DFT results

[ωB97X-D3(BJ)] gaseous GaBr3(CO), name: tribromo(carbonyl)gallium: distance between the central Ga atom and a coordinating Br atom = 2.272 Å, Ga–C interatomic distance = 2.342 Å, ∠Br–Ga–Br = 119 degrees, smallest ∠(Br–Ga–C) = 96 degrees, ∠(Br–Ga–C)_max = 97 degrees
[transition-state theory on rev-vdW-DF2//r²SCAN+rVV10] bare W(110), reaction MoO2Cl2 → MoO2Cl* + Cl* at a full inhibitor layer of dichlorodimethylsilane (bound by SiMe2Cl2 → SiC2H6* + 2 Cl*; 2.0 per nm²), 1.48 nm² cell, gas at 10 Pa (remark: not checked against measurements; the inhibitors move aside, over an unknown barrier; with estimated vibrations): Arrhenius activation energy E_a with the adsorbed state as initial state, T = 400 °C = 0.11 eV, log10(k/s⁻¹) from the adsorbed state at 400 °C = 12.4, log10 of the back-reaction rate constant in s⁻¹ at 400 °C = 7.8, log10 of the reaction probability per surface collision at 400 °C = 0.0
[detailed balance with unit sticking on optB88-vdW//rev-vdW-DF2] Ru(C2H5)Cp(CO)2 adsorbed on Ru(0001) (remark: the same calculation in rev-vdW-DF2 missed its lab check on binding energies): log10(k_d/s⁻¹) for desorption at 200 °C = -8.5, log10(k_d/s⁻¹) for desorption at 300 °C = -3.6, log10(k_d/s⁻¹) for desorption at 400 °C = -0.2
[RPBE] the Σ21 (541)[-111] symmetric tilt grain boundary in fcc Ag (remark: not checked against measurements; may depend on the cell's size): W_sep = 0.96 J m-2